Calculated properties

We ran DFT-PBEsol on the Ag_Ni defect (site 2 of 2) in MnNi6Sb (P-6m2, No. 187) (1 in 18) (remark: not the ground state) and found that its energy of substitution is 1.1 eV.
When the Cu_Ag defect in MgIrAgIn (F-43m, No. 216) (1 in 8) is calculated with MS0 (remark: doubtful: it includes the strain energy of another functional's geometry), the energy of substitution is 0.1 eV.
When the Fe_Cr defect in HfCrN (P4/nmm, No. 129) (1 in 8) is calculated with MACE-MPA-0 (machine-learned potential), the energy of substitution is 0.5 eV.
We ran DFT-PBEsol on the Pd_Pt defect in Pt2NiCu9 (P-3m1, No. 164) (1 in 6) and found that its energy of substitution is 0.1 eV.
We ran DFT-HSE06 on the Zn_Pt defect (next to 4 Pt and 8 Ti) in Ti5Pt3 (Cmmm, No. 65) (1 in 12) and found that its energy of substitution is 1.5 eV.
When Bi substituting for Te (next to 3 Ga) in a sheet of In2Ga4Te3S3 (1 in 9) is calculated with DFT-r2SCAN (remark: doubtful), the energy of substitution is 1.6 eV.
When the Fe_V defect (8-fold site) in V3Ag2 (I4/mmm, No. 139) (1 in 15) is calculated with r²SCAN+rVV10, the energy of substitution is 0.8 eV.
When the Te_As defect (site 2 of 3) in Ga5Al2PAs6 (I-4m2, No. 119) (1 in 12) is calculated with MACE-MPA-0 (machine-learned potential), the energy of substitution is 0.3 eV.